crystal	case	method	remark	result
clean RuAl(110) surface	surface Ru atom (bonded to 6 Al and 4 Ru, and to C and O of the adsorbate; 0.1 Å above the adsorbate-free surface's top heavy atom) beside intact adsorbed EtCOOH, surface coverage 1.00 nm⁻²	PBEsol ΔSCF on r2SCAN+rVV10 geometries	its lab check passed, but had no case like this; its calibration, in a metal, may not carry over	Ru 3d5/2 core-level binding energy relative to E_F (calibrated against one experimental peak) 279.14 eV
adsorbate-free Ru (0001) facet	surface Ru atom (bonded to H and 9 Ru; level with the adsorbate-free surface's top heavy atom; one of 6 alike) beside reacted AsH3 (split into As (on Ru) and 3 × H (on Ru)), surface coverage 0.99 nm⁻²	r2SCAN ΔSCF on r2SCAN+rVV10 geometries	its lab check passed, but had no case like this; other products may be lower	Ru 3d5/2 core-level binding energy relative to E_F (calibrated against one experimental peak) 279.70 eV; Ru 3d5/2 relative binding energy (substrate line set to zero) -0.30 eV; Ru 3d5/2 core-level shift excluding final-state screening, relative to the same line of the substrate -0.23 eV; final-state component of the Ru 3d5/2 CLS (referenced to the substrate line) -0.07 eV